When ordered ZnSe₀.₅Te₀.₅ (R3m) (R3m ordered phase, 25% dissimilar pairs) is calculated with HSE06, the cell volume per atom is 26.0 Å3/atom. We ran SCAN+rVV10 on Na₂AgTl₃S₆ (C2/m) ((001)-plane biaxial strain: +1.5%) and found that its cell volume per atom is 21.6 Å3/atom. When spinel Ge₂SiN₄ ((001)-plane biaxial strain: -2.25%) is calculated with WC, the theoretical smallest valence-to-conduction band gap at the same k-point is 1.511 eV. When lithium hexafluorozirconate (P-31m) is calculated with r2SCAN, the GH is 41.41 GPa, the Hill Young's modulus EH is 102.7 GPa, the elastic constant C11 is 108.6 GPa, the elastic constant C12 is 33.16 GPa and the elastic constant C13 is 47.21 GPa. We ran HSE06 on ZnCd₅S₂Te₄ (P3m1) and found that its heat of formation is -0.61 eV atom⁻¹. We ran r2SCAN on Sn₃Ge₂C₇ (P3m1) and found that its theoretical energy gap is 0.00 eV. When SnWO5 (C2) is calculated with HSE06, the theoretical energy gap is 3.81 eV. We ran PET-OMat-S+D3(BJ) (machine-learned potential) on AlInTe3 (R3m) and found that its heat of formation is -0.29 eV atom⁻¹. When Mn2GeBr6 (P-31c) is calculated with revM06, the largest local magnetic moment (spin contribution) is 4.609 μ_B. We ran r²SCAN+SOC on Ta₄Mo₃Ir (Pmmm) and found that its electronic density of states near the Fermi level (within about 0.2 eV) is 0.529 states/eV per atom. When ordered Ta₀.₂Nb₀.₈Ru (P2/m) is calculated with r2SCAN, the electronic density of states near the Fermi level (within about 0.2 eV) is 0.624 states/eV per atom. When Fe₇Ni (Pmmm) ((001)-plane biaxial strain: -2.25%) is calculated with PBEsol, the electronic density of states near the Fermi level (within about 0.2 eV) is 1.183 states/eV per atom, the spin polarization ratio near the Fermi energy is -7.76 %, the largest local magnetic moment (spin contribution) is 2.495 μ_B, the strain energy Es is 14.36 meV/atom and the mean in-plane stress σ∥ (positive = tensile) is -9.777 GPa. When Au7Li (I4/mmm) is calculated with PBEsol (remark: without LO-TO splitting), the highest-frequency Γ mode without LO–TO splitting is 317 cm^-1. When Pd2Co3Pt2Ni (I-4m2) (+0.75% biaxial strain in the (100) plane) is calculated with r2SCAN (remark: doubtful: the cells may differ in a second way, such as a distortion that only some of them made, so their differences needn't come from the stated change), the electronic density of states near the Fermi level (within about 0.2 eV) is 0.905 states/eV per atom. When Nb₃W₂ (I4/mmm) is calculated with PBEsol, the elastic constant C33 is 365.2 GPa, the elastic constant C44 is 55.77 GPa, the VRH Poisson's ratio is 0.361, the longitudinal sound velocity vl (polycrystalline) is 5.044 km s⁻¹, the vt (polycrystal) is 2.350 km s⁻¹ and the Debye characteristic temperature from elastic data is 308.4 K. When 1T-platinum diselenide (+1.12% shear deformation between [1-100] and [11-20]) is calculated with r²SCAN+D3(BJ), the electronic density of states near the Fermi level (within about 0.2 eV) is 0.159 states/eV per atom, the mean magnitude of the group velocity on the Fermi surface is 3.388 10⁵ m/s, the strain energy Es is 0.516 meV/atom and the shear component of the stress tensor is 0.705 GPa. We ran optPBE-vdW on NiAg₂Cu₄ (R3m) and found that its magnetization M is 0.00 Bohr magnetons per atom. When C₆Cl₄S₄ (P2₁/c) is calculated with HSE06+D3(BJ), the cell volume per atom is 20.0 Å3/atom. We ran HSE03 on TlFeSe₂ (C2/m) (ε_[010] = -3%, uniaxial) (remark: not the ground state; doubtful) and found that its theoretical energy gap is 0.00 eV. As measured, unstrained TlFeSe2 (C2/m) has a band gap of 0.68 eV (electrical conductivity vs temperature). When Ti₃Ir₂Cu (P-3m1) is calculated with PBEsol, the electronic density of states near the Fermi level (within about 0.2 eV) is 0.791 states/eV per atom. We ran PBEsol on HfMnRhNi (F-43m) (remark: without LO-TO splitting) and found that its highest-frequency Γ mode without LO–TO splitting is 200 cm^-1. We ran PBEsol on Pd₃Sb₂ (Ibam) and found that its cell volume per atom is 18.6 Å3/atom. When Sr₃Ga₂O₆ (I4/mmm) is calculated with MACE-MPA-0 (machine-learned potential), the lowest zone-centre optic mode frequency (negative when imaginary) is 80.24 cm^-1. We ran PBEsol+D3(BJ) on BaAg₂ (P6/mmm) and found that its theoretical energy gap is 0.00 eV.